Calculated properties

At the HSE06 hybrid DFT level, oxygen vacancy near the a-HfO₂/a-SiO₂ interface (d = 2.7 Å from interface 1 into a-HfO₂, local coordination 3 × Hf) (remark: one site in one model; this method missed its lab check) shows an A_iso(177Hf) of the atom with the highest spin population, q = +1 of 151.4 MHz.